First-principles data

formula; case; method; remark; chain tilt with respect to the substrate normal [deg]
unmodified copper (100); ordered monolayer of the thiol C12H23F3S (R-SH → RS* + ½ H2, R = 12,12,12-trifluorododecyl), areal density 3.94 nm⁻², 1-molecule supercell; rev-vdW-DF2; "this kind of calculation missed its lab check; without the metal adatoms that real thiolates bind; such tilts were far too large"; 46